Calculated properties

r2SCAN+rVV10 predicts that Cmcm YGe3(010) on Pmn21 Te2SO7(010) (remark: this method failed a lab check: work of separation) has a work of separation of 1.89 J/m2.